Formula  Case  Theory  Remark  Result
otherwise clean Si(001)-2×1 with an in-plane strain of +3.0%  reaction PH2* → PH* + H* (decomposition of an adsorbed fragment; the group's H moves to a surface Si atom that is two bonds from its site, and its P atom bonds to a surface Si atom that is two bonds from its site) at the two atoms of one dimer (Si-PH2 and Si-H), in-plane supercell area 2.51 nm²  rev-vdW-DF2//r²SCAN+rVV10  not checked against measurements; a bare dimer is flat rather than buckled in some state; a structure isn't fully relaxed; its electronic state is in doubt; on this stretched face a flat dimer may be lower  reaction energy ΔE -0.12 eV
amorphous SiO2 with 4.1 OH per nm²  reaction O-H* + Ru(cymene)(chd) → O-Ru(chd)(cymene·H)* (Ru(cymene)(chd) = (1,3-cyclohexadiene)(p-cymene)ruthenium) at a full inhibitor layer of acetic acid (bound by AcOH + OH* → C2H3O2* + H2O; 3.4 per nm²), less one molecule per cell,, 1.45 nm² cell  r²SCAN+rVV10  not checked against measurements; one patch of a glass that a learned potential made; the slab has a lower form  ΔE_rxn (separated reactants → adsorbed products) 0.10 eV
I-transfer step from adsorbed MoI₂ to the Mo(321) surface, MoI₂* → MoI* + I*  -  r²SCAN+rVV10//rev-vdW-DF2  this method puts whole depositions too far uphill  reaction energy E_rxn, non-interacting separate adsorbates 0.05 eV
the reaction C2H4* + O* → CH2CH* + OH* on Pt(111)  -  optB88-vdW//rev-vdW-DF2  not checked against measurements  reaction energy E_rxn, non-interacting separate adsorbates 0.14 eV